Computed values

r2SCAN with half a core hole run on amorphous InGaZnO4, O atom (neighbours Ga at 2.03 Å (which has 5 O), In at 2.04 Å (4 O), In at 2.22 Å (6 O); 2.34 Å from the defect) at an O vacancy (charge +2; the missing O was bonded to 2 In and 1 Ga; nearest metals In at 2.3 Å, In at 2.5 Å, Ga at 3.0 Å, In at 3.2 Å and Ga at 3.4 Å), 1 eV broadening, energy scale calibrated to ZnO's measured peak (remark: such values missed their lab check; a learned potential made the glass) finished: onset of the O K-edge absorption (where the cross-section reaches 0.25 Mb) = 530.83 eV, centroid of the O K-edge absorption (over 528 to 548 eV) = 538.33 eV, peak energy of the O K-edge absorption (1st of 4 peaks) = 532.5 eV, peak energy of the O K-edge absorption (2nd of 4 peaks) = 534.0 eV, peak energy of the O K-edge absorption (3rd of 4 peaks) = 538.7 eV, peak energy of the O K-edge absorption (4th of 4 peaks) = 542.8 eV